Calculated properties

## CuAg4Ga4 in I4/mmm
r2SCAN results
reflectance (450 nm): 74 %
reflectance (550 nm): 75 %
reflectance (633 nm): 78 %
reflectance (650 nm): 79 %

## La2CuIn in Fm-3m
r2SCAN results
reflectance (450 nm): 51 %
reflectance (550 nm): 57 %
reflectance (633 nm): 53 %
reflectance (650 nm): 52 %

## Sc4Pd2AgZn in R-3m
r2SCAN results
reflectance (450 nm): 27 %
reflectance (550 nm): 32 %
reflectance (633 nm): 48 %
reflectance (650 nm): 52 %

## La2MgNi3Ge4 in P-4m2
r2SCAN results
reflectance (450 nm): 42 %
reflectance (550 nm): 44 %
reflectance (633 nm): 44 %
reflectance (650 nm): 44 %

## TbPdSb in P6_3/mmc
r2SCAN results
reflectance (450 nm): 40 %
reflectance (550 nm): 51 %
reflectance (633 nm): 50 %
reflectance (650 nm): 50 %

## Pt2AlSi in P2_1/m
r2SCAN results
reflectance (450 nm): 52 %
reflectance (550 nm): 49 %
reflectance (633 nm): 50 %
reflectance (650 nm): 50 %

## Y8SiSe4S3 in R-3m
r2SCAN results
reflectance (450 nm): 21 %
reflectance (550 nm): 25 %
reflectance (633 nm): 41 %
reflectance (650 nm): 48 %

## Rh5Ga2P in Pbam
r2SCAN results
reflectance (450 nm): 54 %
reflectance (550 nm): 58 %
reflectance (633 nm): 56 %
reflectance (650 nm): 56 %

## DyPdSn in Pnma
r2SCAN results
reflectance (450 nm): 38 %
reflectance (550 nm): 43 %
reflectance (633 nm): 49 %
reflectance (650 nm): 50 %

## Ca2Cu5Al5 in Pmmm
r2SCAN results
reflectance (450 nm): 57 %
reflectance (550 nm): 58 %
reflectance (633 nm): 55 %
reflectance (650 nm): 54 %

## La10Ga3Bi3 in P-62m
r2SCAN results
reflectance (450 nm): 43 %
reflectance (550 nm): 46 %
reflectance (633 nm): 50 %
reflectance (650 nm): 51 %

## SrY2Ga6 in P6/mmm
r2SCAN results
reflectance (450 nm): 38 %
reflectance (550 nm): 42 %
reflectance (633 nm): 53 %
reflectance (650 nm): 55 %

## SrMg6Au4 in P-6m2
r2SCAN results
reflectance (450 nm): 71 %
reflectance (550 nm): 74 %
reflectance (633 nm): 74 %
reflectance (650 nm): 75 %

## ordered Sc3PSe1.5S0.5 in C2/m
r2SCAN results
reflectance (450 nm): 25 %
reflectance (550 nm): 20 %
reflectance (633 nm): 22 %
reflectance (650 nm): 23 %

## BaPt3Ge3 in Pm-3n
r2SCAN results
reflectance (450 nm): 56 %
reflectance (550 nm): 58 %
reflectance (633 nm): 62 %
reflectance (650 nm): 65 %

## Li2Sr3In in P-3m1
r2SCAN results
reflectance (450 nm): 55 %
reflectance (550 nm): 49 %
reflectance (633 nm): 43 %
reflectance (650 nm): 44 %

## Sc2RhGa in Fm-3m
r2SCAN results
reflectance (450 nm): 41 %
reflectance (550 nm): 26 %
reflectance (633 nm): 34 %
reflectance (650 nm): 37 %

## Mg2IrIn in P6_3/mmc
r2SCAN results
reflectance (450 nm): 50 %
reflectance (550 nm): 54 %
reflectance (633 nm): 51 %
reflectance (650 nm): 51 %

## Ti2Pd9Ge in P4/mmm
r2SCAN results
reflectance (450 nm): 62 %
reflectance (550 nm): 65 %
reflectance (633 nm): 64 %
reflectance (650 nm): 64 %

## Ti2WCo in P4/mmm
r2SCAN results
reflectance (450 nm): 53 %
reflectance (550 nm): 54 %
reflectance (633 nm): 55 %
reflectance (650 nm): 55 %

## Sr4CuTi3O12 in Im-3m
r2SCAN results
reflectance (450 nm): 12 %
reflectance (550 nm): 10 %
reflectance (633 nm): 18 %
reflectance (650 nm): 16 %

## CaAu4In5 in C2/m
r2SCAN results
reflectance (450 nm): 74 %
reflectance (550 nm): 76 %
reflectance (633 nm): 75 %
reflectance (650 nm): 75 %

## ZrNiZn5 in P4/mmm
r2SCAN results
reflectance (450 nm): 44 %
reflectance (550 nm): 49 %
reflectance (633 nm): 47 %
reflectance (650 nm): 48 %

## TiNb2Ir3 in Cmmm
r2SCAN results
reflectance (450 nm): 60 %
reflectance (550 nm): 56 %
reflectance (633 nm): 53 %
reflectance (650 nm): 52 %

## La2Sc2Ga2O in I4/mmm
r2SCAN results
reflectance (450 nm): 43 %
reflectance (550 nm): 46 %
reflectance (633 nm): 48 %
reflectance (650 nm): 48 %

## Ti5CoNi4 in P4/mmm
r2SCAN results
reflectance (450 nm): 50 %
reflectance (550 nm): 42 %
reflectance (633 nm): 38 %
reflectance (650 nm): 38 %

## La5Cu in P4/mmm
r2SCAN results
reflectance (450 nm): 66 %
reflectance (550 nm): 63 %
reflectance (633 nm): 62 %
reflectance (650 nm): 63 %

## RuRh2PtGa4 in R-3m
r2SCAN results
reflectance (450 nm): 46 %
reflectance (550 nm): 50 %
reflectance (633 nm): 54 %
reflectance (650 nm): 53 %

## MgHf2Rh2 in P4/mbm
r2SCAN results
reflectance (450 nm): 47 %
reflectance (550 nm): 44 %
reflectance (633 nm): 42 %
reflectance (650 nm): 42 %

## CuTa4Se8 in P6_3/mmc
r2SCAN results
reflectance (450 nm): 36 %
reflectance (550 nm): 31 %
reflectance (633 nm): 30 %
reflectance (650 nm): 29 %

## Y6SbTe2Se3 in C2/m
r2SCAN+rVV10 results
reflectance (450 nm): 23 %
reflectance (550 nm): 25 %
reflectance (633 nm): 36 %
reflectance (650 nm): 39 %

## TiNb2Ga2 in P4/mbm
r2SCAN results
reflectance (450 nm): 47 %
reflectance (550 nm): 46 %
reflectance (633 nm): 49 %
reflectance (650 nm): 49 %